Relaxed structures from a DFT study of the gas-phase reaction Ru(C2H5)Cp(CO)2 + Si(OH)3(Si(OH)3) → Ru(Si(OH)3)(C2H5)(CO)2 + Si(OH)3(cyclo[CHCHCHCHCH]); second reactant: a molecular model of an oxygen vacancy, surface modeled: silica

They can include metastable forms and fragments. Learned potentials proposed many of the starting structures.

A free molecule (4 C, 8 H, 5 O, 1 Ru and 1 Si atoms, singlet), relaxed in ωB97X-D3(BJ):
19
pbc="F F F"
Ru 0.604 -0.389 -0.886
C -0.842 -1.761 -0.294
H -0.629 -2.786 -0.635
H -1.228 -1.778 0.733
C -1.67 -0.95 -1.254
H -2.499 -0.4 -0.792
H -1.088 -0.04 -1.733
H -2 -1.483 -2.157
C 2.079 -0.957 0.065
O 2.984 -1.324 0.67
C 1.519 1.082 -1.744
O 2.05 1.972 -2.225
O 1.116 2.326 1.061
H 1.812 2.271 1.724
Si 0.198 0.964 0.897
O 0.384 0.214 2.362
H 0.16 -0.721 2.377
O -1.355 1.486 0.664
H -1.597 2.272 1.166

The products' complex (9 C, 16 H, 8 O, 1 Ru and 2 Si atoms, singlet), relaxed in ωB97X-D3(BJ):
36
pbc="F F F"
Ru -0.076 0.736 -0.541
C 1.399 -0.872 -0.692
H 2.211 -0.726 0.048
H 0.9 -1.808 -0.387
C 2.026 -1.16 -2.063
H 1.256 -1.419 -2.809
H 2.56 -0.29 -2.482
H 2.744 -1.999 -2.036
C -2.034 -1.691 0.62
H -2.275 -2.767 0.672
C -3.205 -0.796 0.922
H -3.754 -0.826 1.865
C -3.387 0.078 -0.091
H -4.129 0.878 -0.129
C -2.411 -0.203 -1.153
H -2.446 0.226 -2.156
C -1.614 -1.253 -0.761
H -0.967 -1.835 -1.415
C 0.262 1.237 -2.266
O 0.487 1.551 -3.35
C -1.178 2.291 -0.219
O -1.783 3.24 -0.029
O 1.985 1.474 1.696
H 2.484 2.087 2.246
Si 1.769 1.96 0.085
O 1.639 3.609 0.179
H 2.241 4.091 -0.396
O 3.196 1.789 -0.74
H 3.38 0.91 -1.082
Si -0.759 -1.353 1.947
O 0.507 -2.382 2.054
H 1.2 -2.281 1.391
O -0.259 0.181 1.588
H 0.561 0.58 1.97
O -1.516 -1.441 3.392
H -1.013 -1.817 4.121

The reactants' complex (9 C, 16 H, 8 O, 1 Ru and 2 Si atoms, singlet), relaxed in ωB97X-D3(BJ):
36
pbc="F F F"
Ru 1.235 0.218 0.958
C 3.372 0.268 1.009
H 3.756 1.238 0.657
H 3.657 0.197 2.071
C 4.038 -0.849 0.208
H 3.725 -1.85 0.546
H 3.798 -0.783 -0.866
H 5.138 -0.805 0.299
C 1.377 -1.664 2.191
H 2.334 -2.032 2.558
C 0.531 -0.742 2.864
H 0.704 -0.321 3.854
C -0.62 -0.505 2.03
H -1.478 0.125 2.261
C -0.456 -1.264 0.843
H -1.151 -1.313 0.007
C 0.793 -1.974 0.928
H 1.189 -2.662 0.184
C 1.394 0.649 -0.845
O 1.493 0.881 -1.966
C 1.349 2.005 1.503
O 1.441 3.087 1.868
O -3.403 0.532 0.542
H -3.995 -0.199 0.33
Si -2.815 1.344 -0.772
O -3.877 2.433 -1.4
H -4.026 3.251 -0.914
O -1.509 2.184 -0.265
H -0.81 1.683 0.186
Si -2.502 -0.166 -2.508
O -3.525 -1.394 -2.103
H -3.533 -2.179 -2.66
O -2.827 0.53 -3.962
H -3.46 1.257 -3.937
O -1.012 -0.851 -2.636
H -0.325 -0.327 -3.062

An intermediate (9 C, 16 H, 8 O, 1 Ru and 2 Si atoms, singlet), relaxed in ωB97X-D3(BJ):
36
pbc="F F F"
Ru -0.357 -0.53 -0.178
C -2.242 -1.381 -0.427
H -1.543 -1.915 -1.154
H -2.568 -2.118 0.312
C -3.436 -0.802 -1.162
H -4.082 -0.25 -0.466
H -4.04 -1.616 -1.598
H -3.147 -0.119 -1.973
C 2.789 -1.222 -0.256
H 2.807 -1.784 0.68
C 3.854 -0.621 -0.843
H 4.876 -0.594 -0.459
C 3.41 0.003 -2.093
H 4.055 0.546 -2.789
C 2.077 -0.222 -2.244
H 1.464 0.085 -3.094
C 1.568 -0.994 -1.079
H 1.128 -1.957 -1.42
C -0.784 0.863 -1.447
O -1.015 1.727 -2.15
C 0.159 -1.672 1.312
O 0.472 -2.319 2.191
O -0.114 2.601 1.007
H 0.32 3.423 0.755
Si 0.864 1.268 0.727
O 2.04 2.004 -0.148
H 2.534 1.467 -0.785
O 1.492 0.789 2.195
H 2.228 1.322 2.515
Si -1.97 0.252 1.495
O -2.689 1.619 0.946
H -2.038 2.335 0.879
O -3.199 -0.753 1.961
H -3.447 -0.604 2.88
O -1.201 0.461 2.934
H -0.267 0.708 2.976

A free molecule (4 C, 8 H, 5 O, 1 Ru and 1 Si atoms, singlet), relaxed in ωB97X-V:
19
pbc="F F F"
Ru 0.59 -0.398 -0.887
C -0.856 -1.781 -0.309
H -0.652 -2.801 -0.672
H -1.239 -1.813 0.721
C -1.662 -0.936 -1.251
H -2.489 -0.38 -0.788
H -1.056 -0.014 -1.701
H -1.988 -1.434 -2.177
C 2.073 -0.992 0.053
O 2.978 -1.378 0.644
C 1.508 1.067 -1.756
O 2.041 1.945 -2.255
O 1.109 2.346 1.042
H 1.812 2.311 1.7
Si 0.2 0.975 0.908
O 0.428 0.242 2.376
H 0.179 -0.686 2.428
O -1.364 1.474 0.706
H -1.612 2.253 1.219
